Compound & Space group & System & Method & Result \\
\hline
TiNb3O6 & R-3, No. 148 & face: (1 0 1) & r²SCAN & surface energy of the lowest termination of (101) 0.92 J/m² \\
hexagonal zirconium monoxide & - & face: (1 0 1) & LDA & surface energy of the lowest termination of (101) 1.92 J/m²; work function of the lowest termination of (101) 3.44 eV \\
Y2SbS & Pnma, No. 62 & face: (1 0 1) & PBEsol & surface energy of the lowest termination of (101) 0.92 J/m² \\